Calculated properties

crystal, symmetry, theory, remark, "E_mix (ref. MgPt2Zn3 and MgCu2Zn3, both P6/mmm) [meV atom⁻¹]"
Mg2CuPt3Zn6, #44, DFT (LDA), doubtful: it includes the strain energy of another functional's geometry, -15.28